DFT results

| Crystal | Space group | System | Method | Result |
|---|---|---|---|---|
| Ga5AlN2P4 | Cm | -1% uniaxial strain along [010] | PBEsol | first-shell N bond distance (max.) 2.073 Å; average strain perpendicular to the loading direction 0.221 % |
| ScIn2GaN4 | Cmmm, No. 65 | +0.75% strain applied along the [001] axis | PBE | first-shell N bond distance (max.) 2.394 Å; average strain perpendicular to the loading direction -0.232 % |
| Ti7NbN8 | C2/m, No. 12 | +1% strain applied along the [100] axis | PBEsol | first-shell N bond distance (max.) 2.168 Å; average strain perpendicular to the loading direction -0.272 % |
| MgGa2GeN4 | Pmm2, No. 25 | +1% biaxial strain parallel to (001) | PBEsol | first-shell N bond distance (max.) 2.103 Å; out-of-plane strain ε⊥ for the (001) orientation -1.188 % |
| AlB3N4 | Amm2 | at 1 GPa | rVV10 | first-shell N bond distance (max.) 1.668 Å; relative volume variation -2.610 % |
| SrCu2N2 | P2/m | +1.5% biaxial strain in the (010) plane | PBEsol | first-shell N bond distance (max.) 2.017 Å; out-of-plane strain ε⊥ for the (010) orientation -0.760 % |
| Al3B4N7 | Cm, No. 8 | under 6 GPa | r2SCAN+rVV10 | first-shell N bond distance (max.) 1.577 Å; relative volume variation -11.06 % |
| Zn2GeSiN4 | Pc | -0.5% uniaxial strain along [001] | PBE | first-shell N bond distance (max.) 2.079 Å; average strain perpendicular to the loading direction 0.134 % |
| Mg2GeSiN4 | Pc | +0.8% uniaxial strain along [100] | PBEsol | first-shell N bond distance (max.) 2.115 Å; average strain perpendicular to the loading direction -0.171 % |
| Ga3AlN4 | Cm | +3% biaxial strain in the (001) plane | PBE | first-shell N bond distance (max.) 2.029 Å; out-of-plane strain ε⊥ for the (001) orientation -2.426 % |
| AlB2N3 | Amm2, No. 38 | under 3 GPa | PBE+D3(BJ) | first-shell N bond distance (max.) 1.648 Å; relative volume variation -7.638 % |
| TaW3N4 | Amm2, No. 38 | -1% biaxial strain parallel to (001) | PBE | first-shell N bond distance (max.) 2.228 Å; out-of-plane strain ε⊥ for the (001) orientation 0.713 % |
| HfTaNb2N4 | P2/m, No. 10 | under 5 GPa | LDA | first-shell N bond distance (max.) 2.206 Å; relative volume variation -1.408 % |
| Si5GeN8 | Pm | -3% uniaxial strain along [100] | PBEsol | first-shell N bond distance (max.) 1.837 Å; average strain perpendicular to the loading direction 0.864 % |
| Ti5CN4 | Immm | -0.8% uniaxial strain along [001] | PBE | first-shell N bond distance (max.) 2.148 Å; average strain perpendicular to the loading direction 0.178 % |
| Hf2ZrNb2N5 | Immm, No. 71 | - | PBEsol | first-shell N bond distance (max.) 2.249 Å |
| Hf3Nb4C3N4 | Cm | +0.5% uniaxial strain along [010] | r2SCAN | first-shell N bond distance (max.) 2.359 Å; average strain perpendicular to the loading direction -0.122 % |
| Zr2N2ClBr | Pmm2, No. 25 | +0.8% biaxial strain parallel to (001) | PBE+D3(BJ) | first-shell N bond distance (max.) 2.152 Å; out-of-plane strain ε⊥ for the (001) orientation -0.780 % |
| Ti6CN5 | C2/m, No. 12 | -3% biaxial strain parallel to (001) | PBE | first-shell N bond distance (max.) 2.172 Å; out-of-plane strain ε⊥ for the (001) orientation 1.824 % |
| HfTi3N4 | C2/m, No. 12 | -2% biaxial strain parallel to (100) | r2SCAN | first-shell N bond distance (max.) 2.188 Å; out-of-plane strain ε⊥ for the (100) orientation 1.452 % |
| In2Al3NP4 | Cm | -1% biaxial strain in the (010) plane | PBEsol | first-shell N bond distance (max.) 2.196 Å; out-of-plane strain ε⊥ for the (010) orientation 0.699 % |
| Y3ScIn2N6 | Pmmm, No. 47 | +2% biaxial strain parallel to (001) | r2SCAN | first-shell N bond distance (max.) 2.447 Å; out-of-plane strain ε⊥ for the (001) orientation -0.984 % |
| Ga2Al2N3Sb | Pm | -2.25% biaxial strain in the (001) plane | r2SCAN | first-shell N bond distance (max.) 1.960 Å |
| Nb4CN3 | Cmmm, No. 65 | - | r2SCAN | first-shell N bond distance (max.) 2.294 Å |